Computed values

[optB86b-vdW] Co2Cr (Cmcm, No. 63), under biaxial strain of -1% in the (001) plane: density of states within about 0.2 eV of the Fermi level = 1.137 states/eV per atom
[v2-sregTM] YLa2O2 (I4/mmm, No. 139): density of states within about 0.2 eV of the Fermi level = 1.221 states/eV per atom